Calculated properties

[r²SCAN on HSE06 geometries] monoclinic ZrO2 (P21/c), Ge on Zr's site next to Sr on Zr's site, charge -1, spin 1/2, about C1 symmetry, nucleus: Zr with 7 O at 2.00 to 2.36 Å, 2.15 Å from the atom with the most spin (remark: this charge is never the stable one): quadrupole interaction constant eQV_zz/h for zirconium-91 = -42.9 MHz, Voronoi spin population of the atom = -0.015 electrons